* a-Ga-Zn-O (cation ratio Ga:Zn = 2:1), Ga atom (neighbours O at 1.82, 1.84, 1.86 and 1.90 Å; nearest metal Ga at 3.02 Å; 2.58 Å from the defect) at interstitial H (charge +1; as a hydroxyl; nearest metals Ga at 2.4 Å, Zn at 2.5 Å, Ga at 2.5 Å, Ga at 2.6 Å and Zn at 3.3 Å): HSE06 on r2SCAN geometries (remark: such values missed their lab check; a learned potential made the glass) C_Q (e²qQ/h) of ⁷¹Ga 21.6 MHz, quadrupole asymmetry parameter η 0.68
* In-Ga-Zn oxide (amorphous, 1:3:2 metal atomic ratio), Ga atom (bonded to 5 O; 3.84 Å from the defect) at interstitial H (charge +1; as a hydroxyl; nearest metals Zn at 2.3 Å, Ga at 2.3 Å, Zn at 2.8 Å, Ga at 2.9 Å and Ga at 3.0 Å): r²SCAN (remark: such values missed their lab check; a learned potential made the glass; includes a lasting rearrangement of the glass) C_Q (e²qQ/h) of ⁷¹Ga 13.9 MHz, quadrupole asymmetry parameter η 0.68
* In-Ga-Zn oxide (amorphous, 3:1:1 metal atomic ratio), Ga atom (bonded to 4 O; 2.91 Å from the defect) at an O vacancy holding one H (charge -1; as H on metal; the missing O was bonded to 2 In and 1 Ga; nearest metals In at 2.0 Å, Ga at 2.2 Å, In at 2.3 Å, In at 3.4 Å and Ga at 3.6 Å): HSE06 on r2SCAN geometries (remark: such values missed their lab check; a learned potential made the glass; metals trap two of the electrons, and in HSE06 such forms are almost never as stable as charge +1) C_Q (e²qQ/h) of ⁷¹Ga -14.8 MHz
* In-Ga-Zn oxide (amorphous, 1:1:2 metal atomic ratio), Ga atom (bonded to 4 O; 3.80 Å from the defect) at an O vacancy (charge 0; the missing O was bonded to 2 Ga and 1 Zn; nearest metals Ga at 1.5 Å, Ga at 1.7 Å, Zn at 2.0 Å, Zn at 3.5 Å and Ga at 3.6 Å): HSE06 on r2SCAN geometries (remark: such values missed their lab check; a learned potential made the glass) C_Q (e²qQ/h) of ⁷¹Ga -9.9 MHz
* a-In-Ga-O (cation ratio In:Ga = 1:2), Ga atom (bonded to 4 O; 3.62 Å from the defect) at an O vacancy holding two H (charge 0; as two H on metals; the missing O was bonded to 2 Ga; nearest metals Ga at 1.7 Å, Ga at 1.9 Å, Ga at 2.6 Å, In at 3.4 Å and In at 3.5 Å): LAK on r2SCAN geometries (remark: such values missed their lab check; a learned potential made the glass; includes a lasting rearrangement of the glass) C_Q (e²qQ/h) of ⁷¹Ga 19.8 MHz
* amorphous-phase Ga2O3, Ga atom (bonded to 5 O; 3.67 Å from the defect) at an O vacancy (charge 0; the missing O was bonded to 3 Ga; nearest metals Ga at 1.4 Å, Ga at 1.6 Å, Ga at 2.3 Å, Ga at 3.1 Å and Ga at 3.6 Å): LAK on r2SCAN geometries (remark: such values missed their lab check; a learned potential made the glass) C_Q (e²qQ/h) of ⁷¹Ga 9.1 MHz
* a-In-Ga-O (cation ratio In:Ga = 1:5), Ga atom (bonded to 4 O; 2.49 Å from the defect) at an O vacancy holding one H (charge -1; as H on metal; the missing O was bonded to 1 In and 2 Ga; nearest metals Ga at 1.7 Å, In at 1.8 Å, Ga at 2.2 Å, Ga at 3.2 Å and Ga at 3.3 Å): r²SCAN (remark: such values missed their lab check; a learned potential made the glass; metals trap two of the electrons, and in HSE06 such forms are almost never as stable as charge +1) C_Q (e²qQ/h) of ⁷¹Ga 24.9 MHz, quadrupole asymmetry parameter η 0.49
* amorphous In-Ga-Zn oxide (In:Ga:Zn = 1:4:1), Ga atom (bonded to 4 O; 3.80 Å from the defect) at an O vacancy (charge +2; the missing O was bonded to 2 Ga and 1 Zn; nearest metals Ga at 1.6 Å, Ga at 2.4 Å, Zn at 2.7 Å, Ga at 3.0 Å and Ga at 3.5 Å): LAK on r2SCAN geometries (remark: such values missed their lab check; a learned potential made the glass; includes a lasting rearrangement of the glass; the sign means little, as η is near 1) C_Q (e²qQ/h) of ⁷¹Ga -17.3 MHz
* amorphous In-Ga oxide (In:Ga = 2:1), Ga atom (bonded to 4 O at 1.84 to 1.88 Å), defect-free, quenched sample 7: r2SCAN with semicore states (remark: such values missed their lab check; a learned potential made the glass) C_Q (e²qQ/h) of ⁷¹Ga 32.3 MHz
* amorphous-phase InGaZnO4, Ga atom (bonded to 4 O; to 5 O without the defect; 3.93 Å from the defect) at an O vacancy with one H 2.3 Å away (charge -1; as H on metal; the missing O was bonded to 3 In and 1 Ga; the metals nearest to the vacant site are In at 1.9 Å, In at 1.9 Å, Ga at 2.1 Å, In at 2.6 Å and Ga at 3.6 Å): HSE06 on r2SCAN geometries (remark: such values missed their lab check; a learned potential made the glass; it may ionize in a larger cell; metals trap two of the electrons, and in HSE06 such forms are almost never as stable as charge +1) C_Q (e²qQ/h) of ⁷¹Ga 20.1 MHz
* amorphous In-Ga-Zn oxide (In:Ga:Zn = 2:3:1), Ga atom (bonded to 5 O; 3.33 Å from the defect) at interstitial H (charge -1; as H on metal; nearest metals Ga at 1.9 Å, Ga at 2.0 Å, In at 2.0 Å, Zn at 2.6 Å and In at 3.3 Å): LAK on r2SCAN geometries (remark: such values missed their lab check; a learned potential made the glass; usually not the lowest form at this charge) C_Q (e²qQ/h) of ⁷¹Ga 14.2 MHz
* amorphous In-Ga-Zn oxide (In:Ga:Zn = 2:1:2), Ga atom (bonded to 4 O; 3.51 Å from the defect) at an O vacancy (charge +2; the missing O was bonded to 2 In, 1 Ga and 1 Zn; nearest metals Ga at 1.6 Å, Zn at 1.9 Å, In at 2.5 Å, In at 2.7 Å and In at 3.3 Å): HSE06 on r2SCAN geometries (remark: such values missed their lab check; a learned potential made the glass; includes a lasting rearrangement of the glass) C_Q (e²qQ/h) of ⁷¹Ga -9.2 MHz